First-principles data

compound	space group	system	method	maximum distance from Rb to its first-shell neighbors [Å]	relative volume change [%]
RuRbS₂	C2/c	under an applied pressure of 4.5 GPa	DFT-r2SCAN	3.336	-12.95